Computed values

According to SCAN+rVV10, Mg8SSe7 (space group P3m1) (-3% equibiaxial strain in (0001)) has an average electron effective mass of 0.22 m0.
According to PBEsol, CsMnSb (space group P4/nmm) (with the lattice vectors of RbMnSb) has a net magnetization of 0.00 μ_B/atom.